DFT results

[DFT-r2SCAN] Ca2H2BrI [P4mm]: me* = 0.65 mₑ
[DFT-r2SCAN] TlAlCl2F4 [C2/m]: me* = 0.82 mₑ
[DFT-PBEsol] InYSTe [R3m]: me* = 0.63 mₑ
[r²SCAN+D3(BJ)-ATM] K2TeO4 [I-42m]: me* = 0.77 mₑ
[MGGAC] indium aluminum gallium selenide (In2AlGaSe6) [P1]: me* = 0.25 mₑ
[mBEEF] cadmium zinc fluoride (Cd2ZnF6) [P-3m1]: me* = 0.38 mₑ
[MS0] Fr2AsIBr4 [I4mm]: me* = 1.01 mₑ
[TASK] Bi3GaAl2Rb3H3 [R3]: me* = 0.08 mₑ